First-principles data

With SCAN, we obtain for trigonal BaSrTe₂O₈ (space group P-3m1, trigonal) a calculated minimum direct energy gap of 3.364 eV.
With B1WC, we obtain for trigonal RaAs₂O₆ (space group P-31m, trigonal) (+1.6% [1-100] uniaxial strain) a calculated minimum direct energy gap of 5.176 eV.
Calculations on monoclinic Ge₂SeTe (space group Cm, monoclinic) ((001) in-plane biaxial strain of +1.5%) with r2SCAN0 yield a calculated minimum direct energy gap of 1.696 eV.
With HSE06+D3, we obtain for rhombohedral LaFCl₂ (space group R3m, rhombohedral) (P = 2 GPa) (remark: doubtful: two programs disagree under rev-vdW-DF2) a calculated minimum direct energy gap of 6.152 eV.
Calculations on orthorhombic CaPb₂Te₃ (space group Immm, orthorhombic) (+1% [010] uniaxial strain) with DFT (r2SCAN) yield a calculated minimum direct energy gap of 1.704 eV.
Calculations on hexagonal HfSSe (space group P6₃mc, hexagonal) with hybrid DFT (HSE06) yield a calculated minimum direct energy gap of 2.432 eV.
With DFT (r2SCAN), we obtain for monoclinic In₂Ga₃P₅ (space group Cm, monoclinic) a calculated minimum direct energy gap of 1.598 eV. In experiments on Ga0.6In0.4P (alloy, F-43m), the band gap is 1.85 eV (approximate; 30-35 nm film made by In ion implantation of GaP(111) and annealing).
With B3LYP, we obtain for monoclinic germanium tetrafluoride (space group C2/c, monoclinic) a calculated minimum direct energy gap of 8.225 eV.